Computed values

r2SCAN-D4//ωB97X-D3(BJ) predicts that the gas-phase dissociative electron attachment e⁻ + WOBr4 → WOBr3⁻ + Br (remark: not checked against measurements) has a thermochemical onset at 0 K of 0.06 eV.

ωB97M-V//ωB97X-D3(BJ) gives gas-phase negative ion formation via e⁻ + TaO$_{2}$H → TaO$_{2}$⁻ + H (remark: not checked against measurements) a thermochemical onset at 0 K of 0.79 eV.

B2GP-PLYP-D3(BJ)//ωB97X-D3(BJ) gives the gas-phase ion-pair formation e⁻ + nPrCOOH → nPr⁺ (rearranged) + HOCO⁻ + e⁻ (parent molecule: butyric acid) (remark: not checked against measurements) a thermochemical onset at 0 K of 9.72 eV.

CCSD(T)//ωB97X-D3(BJ) predicts that gas-phase negative ion formation via e⁻ + TeO$_{2}$ → TeO⁻ + O (remark: not checked against measurements) has a thermochemical onset at 0 K of 2.22 eV.